DFT results

compound, symmetry, case, method, remark, result
trigonal SiGe, No. 156, "neutral germanium interstitial, 32-atom cell", DFT (PBE), doubtful, total spin magnetic moment of the cell 0.334 μ_B; highest spin magnetic moment among all atomic sites 0.125 μ_B
monoclinic SnNbTe4, No. 10, -, PBE+D3(BJ), -, average DOS within approximately ±0.4 eV of the Fermi level 0.514 states/eV per atom